compound; space group; method; result
MgFe2Rh3; P4/mmm; r²SCAN; "logarithmic volume derivative of the magnetic moment 0.22; bulk modulus −V(∂P/∂V) 174 GPa"
CaNiO8Pd3; R-3m, no. 166; r2SCAN+U shifted to the HSE06 gap; "refractive index extrapolated to infinite wavelength 2.38; optical permittivity ε_opt 5.67; refractive index at 589 nm 2.54; zero-frequency electronic birefringence Δn(0) 0.375; Δn(589 nm) 0.447; Abbe value 11"
AlCaGa2Zn; I-4m2, no. 119; r²SCAN; "mean net atomic charge of Ca from Bader analysis 1.38 e; mean net atomic charge of Zn from Bader analysis -0.19 e; mean net atomic charge of Ga from Bader analysis -1.23 e; mean net atomic charge of Al from Bader analysis 1.25 e"
CaPdSi; P2_1/c, no. 14; r²SCAN; "n(Pd 4d) per atom summed over filled states 9.4; occupied Pd 4d band center relative to the Fermi level -3.76 eV; n(Si 3p) per atom summed over filled states 3.4; occupied Si 3p band center relative to the Fermi level -2.99 eV"
K2TiSi3O9; R3; r2SCAN + SOC; "magnitude of the valence-band spin splitting 0.00 meV; conduction-electron spin splitting 19 meV; spin-splitting coefficient αCB 0.12 eV Å"
Cs3Sr2CeO6; C2/m; r²SCAN; "Ce–O nearest-neighbor distance 2.26 angstrom; Sr–O nearest-neighbor distance 2.57 angstrom; Cs–O nearest-neighbor distance 3.01 angstrom"
AsNiP2Si; Cm, no. 8; r²SCAN; "mean net atomic charge of Ni from Bader analysis 0.09 e; mean net atomic charge of Si from Bader analysis 1.20 e; mean net atomic charge of As from Bader analysis -0.58 e; mean net atomic charge of P from Bader analysis -0.35 e"
AsBaPt; I4_1md, no. 109; r2SCAN+rVV10; resistivity–mean free path product along the worst axis 37.3 ×10⁻¹⁶ Ω m²